First-principles data

r²SCAN+rVV10 run on tetragonal SnMgAg₂Se₄ (I4̄2m, tetragonal) finished: splitting of the top two valence bands = 0.00 eV
DFT-r2SCAN run on trigonal MgCa₂RaSi₂O₈ (P3̄, trigonal) finished: splitting of the top two valence bands = 0.06 eV
r²SCAN+rVV10 run on RbLuZnSe3 (Cmcm) finished: splitting of the top two valence bands = 0.08 eV
DFT-r2SCAN run on monoclinic BeZnS₂ (Cm, monoclinic) finished: splitting of the top two valence bands = 0.10 eV
r²SCAN+rVV10 run on C8H7BrO2Ru (P-1) finished: splitting of the top two valence bands = 0.02 eV
r²SCAN+rVV10 run on Na2YCl5 (Cmcm) finished: splitting of the top two valence bands = 0.15 eV
DFT-r2SCAN run on TlP3O9 (Cc) finished: splitting of the top two valence bands = 0.00 eV
DFT-r2SCAN run on Ba3MgRe2N6 (P-3m1) finished: splitting of the top two valence bands = 0.60 eV